Computed values

* BaIn2O4 (Pnma): r2SCAN static dielectric constant 14.1
* Ba3Sc2MoO9 (P-3m1): r2SCAN static dielectric constant 38.2
* terbium formate (R3m): r2SCAN static dielectric constant 7.1
* BaAl(BO3)F2 (P-62c): r2SCAN static dielectric constant 8.9
* Sb3AsS6 (Pmc2_1): r2SCAN and r2SCAN+rVV10 static dielectric constant 79.3
* Sc2GaF9 (P-3m1): r2SCAN static dielectric constant 6.7
* B1 potassium fluoride: r2SCAN static dielectric constant 5.4; vs experiment: static permittivity 5.5 (table mostly at 300 K)
* Ca2AlRuO6 (C2/m): r2SCAN and HSE06 static dielectric constant 22.3
* indium phosphide (P4_2/mnm): r2SCAN and r2SCAN+rVV10 static dielectric constant 11.5; vs experiment: InP (cubic, F-43m): static permittivity 12.5 (298 K)
* Ag2W2O7 (P-1): r2SCAN static dielectric constant 14.1
* Nb2O2F3 (C2/c): r2SCAN and HSE06 static dielectric constant 13.9
* Na6(PO4)2·H2O (C2/c): r2SCAN static dielectric constant 7.6
* CaZn7O8 (P3m1): r2SCAN static dielectric constant 9.0
* strontium dodecahydro-closo-dodecaborate (P31c): r2SCAN static dielectric constant 4.7
* Gd2TiO5 (P2_1/c): r2SCAN and HSE06 static dielectric constant 13.5
* LiMgAlH6 (P321): r2SCAN static dielectric constant 9.5